1. wurtzite InN: r²SCAN E$_{form}$ -0.10 eV per atom; vs observed: formation enthalpy = -4.8 kcal/mol (298 K)
2. orthorhombic SiP, structure from r2SCAN with the rVV10 vdW correction: RPA E$_{form}$ -0.18 eV per atom; vs observed: formation enthalpy = -15 kcal/mol, or -0.325 eV/atom
3. monoclinic Ga$_2$Se$_3$: MS2 E$_{form}$ -0.59 eV per atom; vs observed: Ga2Se3 (phase not stated): formation enthalpy = -406 kJ/mol, or -0.841 eV/atom (298 K, emf cell)
4. orthorhombic W$_2$BiSmO$_9$ (Pnma, no. 62): PBE0 E$_{form}$ -2.33 eV per atom